Computed values

Compound & Case & Theory & Remark & 29Si isotropic hyperfine interaction at the main spin-bearing atom, charge state +1 [MHz] \\
\hline
a Si vacancy near the interface of SiO2 on Si(111) & 8.0 Å into the Si from interface 1, at a site bonded to 4 Si & hybrid DFT (HSE06) & one site in one model; this method missed its lab check & -247.5 \\